Calculations on D1a WNi4 with GGA-PBEsol yield an energy of formation of -0.13 eV per atom. With r2SCAN meta-GGA, we obtain for monoclinic intermetallic VCo3Ni2 (space group #12) (remark: doubtful: it includes the strain energy of another functional's geometry) an energy of formation of -0.03 eV per atom. With AM05, we obtain for SrPtSn2 (space group Cmcm) (remark: doubtful: it includes the strain energy of another functional's geometry) an energy of formation of -0.72 eV per atom. With PET-OMat-S (machine-learned potential), we obtain for tetragonal intermetallic AlIrLi2 (space group #139) an energy of formation of -0.35 eV per atom. With MS-PBEl, we obtain for orthorhombic intermetallic LaNi2In (space group #38) (remark: doubtful: it includes the strain energy of another functional's geometry) an energy of formation of -0.32 eV per atom. Calculations on La2ZrScGa4 (space group P4/mmm) with GGA-PBEsol yield an energy of formation of -0.56 eV per atom. Calculations on trigonal tungsten vanadium tin telluride (W2VSnTe8) (space group #156) with rMS-RPBEl (remark: doubtful: it includes the strain energy of another functional's geometry) yield an energy of formation of 0.02 eV per atom. Calculations on orthorhombic intermetallic PdNi2AgIn2 (space group #65) with HSE06 hybrid DFT (remark: doubtful: it includes the strain energy of another functional's geometry) yield an energy of formation of -0.11 eV per atom. Calculations on orthorhombic scandium rhodium cobalt silicide (ScRhCoSi2) (space group #22) with GGA-PBEsol (remark: doubtful: it relaxed to a cell whose proportions differ from the given one's by over 8%) yield an energy of formation of -0.95 eV per atom. Calculations on Fe7Cu (space group Fm-3m) with SevenNet-l3i5 (machine-learned potential) yield an energy of formation of 0.07 eV per atom. Calculations on ZnAl4P4S (space group R3m) with GGA-PBEsol yield an energy of formation of -0.63 eV per atom. With PET-OMAD-S+D3(BJ) (machine-learned potential), we obtain for rhombohedral HgSc4As4Se (space group #160) an energy of formation of -0.65 eV per atom.